Simulation summary

amorphous Ga-Zn oxide (Ga:Zn = 2:1), metal with a share of the trapped electrons at interstitial H (charge -1; with two electrons trapped on metals) by r2SCAN (remark: such values missed their lab check; a learned potential made the glass; some sites aren't minima in HSE06; most sites include a lasting rearrangement of the glass) => average absolute value of e²qQ/h (C_Q) for ⁷¹Ga at 39 such sites occupied by gallium 26.7 MHz, smallest magnitude of the ⁷¹Ga quadrupole coupling constant C_Q over 39 sites where the metal is Ga 11.8 MHz, maximum absolute ⁷¹Ga quadrupolar coupling constant C_Q among 39 sites where that atom is Ga 50.9 MHz, 1σ site-to-site scatter of the unsigned ⁷¹Ga quadrupole coupling C_Q (e²qQ/h) for 39 sites where the atom in question is Ga 8.8 MHz, mean absolute value of the quadrupole coupling C_Q of ⁷¹Ga at the 34 sites bonded to 3 O atoms 25.5 MHz, mean absolute value of the quadrupole coupling C_Q of ⁷¹Ga at the 3 sites bonded to 4 O atoms 25.3 MHz
InGaZnO<sub>4</sub> (amorphous, quench rate = 3 K/ps), metal with a share of the trapped electrons at an O vacancy (charge 0) by r2SCAN (remark: such values missed their lab check; a learned potential made the glass) => average absolute value of e²qQ/h (C_Q) for ⁷¹Ga at 20 such sites occupied by gallium 21.1 MHz, smallest magnitude of the ⁷¹Ga quadrupole coupling constant C_Q over 20 sites where the metal is Ga 8.7 MHz, maximum absolute ⁷¹Ga quadrupolar coupling constant C_Q among 20 sites where that atom is Ga 48.5 MHz, 1σ site-to-site scatter of the unsigned ⁷¹Ga quadrupole coupling C_Q (e²qQ/h) for 20 sites where the atom in question is Ga 9.0 MHz
amorphous InGaZnO_x (In/Ga/Zn molar ratio 5/1/3), metal with a share of the trapped electrons at an O vacancy (charge 0) by r2SCAN (remark: such values missed their lab check; a learned potential made the glass) => average absolute value of e²qQ/h (C_Q) for ⁷¹Ga at 5 such sites occupied by gallium 17.4 MHz, smallest magnitude of the ⁷¹Ga quadrupole coupling constant C_Q over 5 sites where the metal is Ga 12.3 MHz, maximum absolute ⁷¹Ga quadrupolar coupling constant C_Q among 5 sites where that atom is Ga 26.4 MHz, 1σ site-to-site scatter of the unsigned ⁷¹Ga quadrupole coupling C_Q (e²qQ/h) for 5 sites where the atom in question is Ga 5.5 MHz
amorphous InGaZnO_x (In/Ga/Zn molar ratio 1/2/1), nearest metal to an H on metal at an O vacancy holding two H (charge +2) by LAK on r2SCAN geometries (remark: such values missed their lab check; a learned potential made the glass; some sites include a lasting rearrangement of the glass) => average absolute value of e²qQ/h (C_Q) for ⁷¹Ga at 4 such sites occupied by gallium 18.1 MHz, smallest magnitude of the ⁷¹Ga quadrupole coupling constant C_Q over 4 sites where the metal is Ga 9.4 MHz, maximum absolute ⁷¹Ga quadrupolar coupling constant C_Q among 4 sites where that atom is Ga 27.9 MHz, 1σ site-to-site scatter of the unsigned ⁷¹Ga quadrupole coupling C_Q (e²qQ/h) for 4 sites where the atom in question is Ga 8.9 MHz
amorphous Ga-Zn oxide (Ga:Zn = 1:1), nearest metal to an H on metal at an O vacancy holding one H (charge +1) by LAK on r2SCAN geometries (remark: such values missed their lab check; a learned potential made the glass) => average absolute value of e²qQ/h (C_Q) for ⁷¹Ga at 14 such sites occupied by gallium 17.0 MHz, smallest magnitude of the ⁷¹Ga quadrupole coupling constant C_Q over 14 sites where the metal is Ga 9.1 MHz, maximum absolute ⁷¹Ga quadrupolar coupling constant C_Q among 14 sites where that atom is Ga 30.5 MHz, 1σ site-to-site scatter of the unsigned ⁷¹Ga quadrupole coupling C_Q (e²qQ/h) for 14 sites where the atom in question is Ga 5.8 MHz
amorphous In-Ga-Zn oxide (In:Ga:Zn = 1:3:6), metal atom (of those within 4 Å) whose 1s level changes most at an O vacancy (charge +2) by r2SCAN (remark: such values missed their lab check; a learned potential made the glass; most sites include a lasting rearrangement of the glass) => average absolute value of e²qQ/h (C_Q) for ⁷¹Ga at 7 such sites occupied by gallium 29.8 MHz, smallest magnitude of the ⁷¹Ga quadrupole coupling constant C_Q over 7 sites where the metal is Ga 15.9 MHz, maximum absolute ⁷¹Ga quadrupolar coupling constant C_Q among 7 sites where that atom is Ga 66.4 MHz, 1σ site-to-site scatter of the unsigned ⁷¹Ga quadrupole coupling C_Q (e²qQ/h) for 7 sites where the atom in question is Ga 17.1 MHz